Calculations on the band of the Si-O stretch of OH bonded to Si (mixed with the motion of the slab's own bonds; the lower in wavenumber of 2 such; one mode per cell) at the reacting site after the step O-Ru(C5H5)* + H2O → O-Ru(OH)* + CpH (earlier: RuCp2 binds at O-H and loses Cp as CpH) on α-cristobalite SiO2(101) with 4.9 single silanols per nm² (1.6 nm² cell) with rev-vdW-DF2 (remark: such values missed their lab check in r2SCAN+rVV10; the product may have lower forms) yield a vibrational frequency in the harmonic approximation of 919 cm-1.